{"formula": "cristobalite-like GeSe2", "sg": "No. 122", "case": "Pt_i", "xc": "HSE06", "shortest Pt–Se bond length, q = +2 [Å]": 2.44, "shortest Pt–Se bond length, q = +1 [Å]": 2.47, "shortest Pt–Se bond length, q = 0 [Å]": 2.38, "shortest Pt–Ge bond length, q = -2 [Å]": 2.40}